- wurtzite-structured AlN(0001) thin film with tungsten-terminated WN(0001) top and bottom electrodes shorted together, film thickness 8 cation planes, NiAs-structured WN strained in-plane to match the film, atomically sharp interfaces, single-domain state: PBEsol with a finer k-mesh on r²SCAN+rVV10 geometries (remark: the same calculation in r2SCAN+rVV10 missed its lab check; includes any change in the interface's bonding) change in the electron barrier on polarization switching (pointing away from the electrode minus toward it) -0.71 eV
- diamond cubic elemental silicon (Fd-3m), Zn at a substitutional site neighboring a vacancy, M_tot = 0 μ_B at q = 0, M_tot = 1 μ_B at q = -1: DD-r²SCAN (remark: it has rearranged away from the named sites; from an extrapolated curve; such barriers missed their lab check, and real ones can be far lower) classical capture barrier from the configuration-coordinate curves (electron capture at charge 0) 1.35 eV
- Ce-doped monoclinic HfO2 (P21/c) with 6.25% of cation sites substituted, in-plane lattice fixed to the polar phase's (111) plane at +3% biaxial strain, most stable orientation of this phase, one Hf30Ce2O64 special quasirandom structure: r²SCAN+rVV10 volume per cation site 34.12 Å³, mean in-plane stress (positive if tensile) 0.8 GPa
- bare Mo(110) substrate, ordered monolayer of the carboxylic acid C13H23F3O2 (R-COOH → RCOO* + ½ H2, R = 12,12,12-trifluorododecyl), coverage 4.77 molecules nm⁻², 1 per surface cell: optB88-vdW on rev-vdW-DF2 geometries (remark: not checked against measurements; noisy by about 0.05 eV) work function of the uncoated surface 4.85 eV
- GaN(0001), with three Cl for every four top Ga atoms, etch step *GaCl + *N + HF(g) + HF(g) → *GaCl-F + *N-H + HF(g) (HF splitting its H-F bond over GaCl and N, with a second HF as the proton's relay), initial first coordination shell of one N: four Ga neighbors at 1.93, 1.94, 1.95, 1.98 Å, in-plane cell area 1.05 nm²: ωB97M-V//r²SCAN+rVV10 (remark: not checked against measurements; other bonds change too; the polar slab has an unscreened field) co-adsorption energy of both molecules before reaction (negative if bound) -0.97 eV, reaction energy (from the separated reactants to the separated products, at the best site found) 0.40 eV
- SiH4 on anatase TiO2(101) after fluorination to 5.2 terminal and 5.2 bridging F per nm², non-dissociative adsorption, θ = 0.86 nm⁻²: RPA+rSE@PBEsol//r²SCAN+rVV10 (remark: not checked against measurements) adsorption energy (negative if bound) -0.20 eV
- a free-standing (001) film of 6 cation layers cut from polar orthorhombic (Pca21) Hf0.5Zr0.5O2, polar axis c, Hf and Zr in alternate planes, with 1 × (O replaced by 2 Cl) on each face per 26 Å² cell, faces named by its polarization as cut: HSE06 on r²SCAN+rVV10 geometries (remark: not checked against measurements) energy of the crystal that it was cut from relative to the bulk monoclinic (P21/c) phase 67.1 meV per cation
- an isolated pair of neutral Br and Zr atoms, lowest electronic state found, relative to the separate atoms: scalar-relativistic Hartree-Fock (remark: not checked against measurements) interaction energy (2.2 Å apart) -2.228 eV
- gaseous As(O)H, name: hydridooxoarsenic: ωB97M-V//ωB97X-D3(BJ) ground-state spin multiplicity 1
- amorphous InGaZnO4 (cooled at 270 K/ps), O atom (neighbours Ga at 1.82 Å (which has 4 O), In at 2.10 Å (5 O), In at 2.25 Å (6 O); 2.72 Å from the defect) at interstitial H (charge -1; as H on metal; nearest metals In at 1.8 Å, In at 1.9 Å, In at 2.6 Å, Zn at 3.2 Å and In at 3.6 Å): DFT (r2SCAN) (remark: not checked against measurements; a learned potential made the glass; usually not the lowest form at this charge; without the cell's charged background, about 0.2 eV higher per unit of positive charge; with the core hole its sign may differ) initial-state O 1s binding-energy shift (relative to its element's mean in the defect-free film) -0.12 eV, initial-state O 1s binding-energy shift (relative to the same atom without the defect) -0.35 eV
- antipolar orthorhombic (Pbca) ZrO2 with Y on 6.25% of the cation sites, compensating vacancies on 1.56% of the O sites and uncompensated vacancies on 3.12% of the O sites, stress-free, one quasi-random Zr30Y2O61 cell: DFT (LDA) (remark: not checked against measurements) energy relative to the polar Pca21 phase -6.8 meV per formula unit
- gas-phase reaction MoCl3(NH2)2 → MoCl2(NH2)2 + Cl: ωB97M(2)//PBE0-D3(BJ) bond dissociation enthalpy at 298 K 290.6 kJ/mol
- tetragonal rutile tin(IV) oxide, substitutional Ti impurity at the Sn site, charge +1, spin 1/2, about C2v symmetry, nucleus: Sn with 6 O at 2.06 to 2.09 Å, 4.2 Å from the atom with the most spin, mean of 4 alike: r²SCAN on HSE06 geometries (remark: the isotropic part lacks core polarization) isotropic ¹¹⁹Sn hyperfine coupling a 15.7 MHz, axial ¹¹⁹Sn hyperfine coupling b (A∥ = a + 2b) -0.36 MHz
- Σ25 (534)[11-2] symmetric tilt grain boundary in CsCl-type NiAl: DFT-PBEsol (remark: not checked against measurements; the work of separation may be too high; may not be converged; the cut leaves faces that lie above the crystal's plain ones) work of separation 3.59 J/m²
- GeAsSe (Pnna), substitutional F impurity at the Se site: DD-RSH-CAM (remark: a charge may not be stable; this method missed its lab check on levels) zero phonon line (hole capture at charge 0) 1.30 eV, relaxation energy (hole capture at charge 0) 0.70 eV, mean phonon energy (hole capture at charge 0) 15 meV, lower bound on the Huang Rhys factor (hole capture at charge 0) 46.1, classical barrier to nonradiative capture (hole capture at charge 0) 0.13 eV, emission peak if radiative (hole capture at charge 0) 0.61 eV
- amorphous In-Ga-Zn oxide (In:Ga:Zn = 5:1:3), O atom (bonded to 3 In and 1 Zn at 1.99 to 2.34 Å), defect-free, quenched sample 4: LAK on r²SCAN geometries (remark: such values missed their lab check; a learned potential made the glass) quadrupole coupling C_Q of ¹⁷O -1.70 MHz
- InP (indium monophosphide) (F-43m), substitutional S solute on the P site at a coherent (111) twin boundary, rotation twin, q = +1, ΔE = E(defect at twin) − E(defect in bulk on the polar fault's lower-energy side): r²SCAN (VASP) (remark: not checked against measurements; uncertain by about 0.005 eV from the potential step across the fault) site energy (1.3 Å from the fault's middle towards the cation face, in hexagonal stacking) -0.011 eV, site energy (2.1 Å from the fault's middle towards the anion face, in cubic stacking) 0.014 eV, site energy (4.7 Å from the fault's middle towards the cation face, in cubic stacking) 0.001 eV, site energy (5.6 Å from the fault's middle towards the anion face, in cubic stacking) 0.015 eV
- (10-10) face of β-Si3N4, initially adsorbate-free, following HCl uptake of 1.5 molecules/nm², periodic surface cell, 1.32 nm² in area: HSE06//r²SCAN+rVV10 (remark: a rebuilt layer, which a real surface needn't reach) highest occupied level of the slab's upper half (relative to vacuum) -5.95 eV, lowest unoccupied level of the slab's upper half (relative to vacuum) -2.72 eV
- gaseous PH2(NEt2): PBE0-D3(BJ) dipole moment 1.50 D, HOMO energy -6.51 eV, calculated HOMO-LUMO gap 6.28 eV, zero-point energy 413.1 kJ/mol, standard entropy at 298 K 377 J/(mol K), harmonic wavenumber of the strongest infrared band 2281 cm-1
- aqueous cleavage of the Si-F bond of Si(OSiH3)(OH)2-F (a cluster model of fluorinated SiO2) by water, neat H₂O, associative path, 3 added explicit H₂O: ωB97M-V/SMD//B3LYP-D4 (remark: this method missed its lab check) Gibbs energy of the product complex relative to the separated reactants (25 °C) 29.8 kJ/mol
- Al3Sc (scandium trialuminide) (Pm-3m), Zn diffusion by exchange with a vacancy, Al sublattice, paired with V_Al, rich limits at the elemental references or the onset of spontaneous vacancy formation, other compounds not considered: PBEsol on r²SCAN geometries (remark: the same calculation in r2SCAN missed its lab check; diffusion in real samples may be far faster) activation energy of diffusion with equilibrium vacancies (Al-rich) 2.62 eV, activation energy of diffusion with equilibrium vacancies (Sc-rich) 1.99 eV
- reaction 4 CuAl2(s) + [CuI]3(g) → AlI3(s) + 7 CuAl(s): RPBE//rev-vdW-DF2 (remark: this method missed its lab check, putting depositions too far uphill) electronic reaction energy -2.66 eV, reaction free energy with each gas at 1 bar (200 °C) -1.52 eV, reaction free energy with each gas at 1 bar (300 °C) -1.29 eV, reaction free energy with each gas at 1 bar (400 °C) -1.07 eV
- SiH3N(C(CH3)(NCH(CH3)2))(CH(CH3)2)* dissociation to H* + SiH2N(C(CH3)(NCH(CH3)2))(CH(CH3)2)* over the nickel-terminated (100) facet of δ-Ni2Si (lattice constants b < a < c): rev-vdW-DF2 (remark: this method missed its lab check; it probably has a faster way to split; the top lies below the separated reactants or products) activation barrier from the adsorbed reactant -0.02 eV, energy of the transition state relative to the gas-phase reactant -2.79 eV
- monoclinic hafnium(IV) oxide, substitutional Te impurity at the O site, O site surrounded by 4 Hf atoms averaging 2.20 Å away, m_tot(q = +3) = 1 μB, m_tot(q = +2) = 0 μB, q = +2 not in its ground-state configuration: DD-r²SCAN + one-dimensional multiphonon theory with HSE06 coupling (remark: it has rearranged away from the named sites; one charge is never the lowest (negative U); from an extrapolated curve; other routes probably dominate; such values missed their lab check badly, and real capture can be far faster) direct multiphonon capture cross-section at 300 K (electron capture at charge +3) 1.5e-24 cm²